DFT results

crystal	space group	system	functional	valence band maximum below the vacuum level [eV]
trigonal CaMg₂Bi₂	P3̄m1, no. 164	(112̄0) facet, 9.5 Å thin film	GGA-PBEsol	4.12
tetragonal ordered Sc₀.₇₅In₀.₂₅N	I4/mmm, no. 139	(1 0 0) facet, 11.3 Å thin film	GGA-PBEsol	4.05
Bi3SbTe6	-	neutral Sb-on-Bi antisite (site 1 of 3) in a sheet, 20-atom cell	PBEsol+D3	5.30
rhombohedral SrPbTe₂	R3̄m, no. 166	(112̄0) facet, 4.7 Å thin film	GGA-PBE	4.86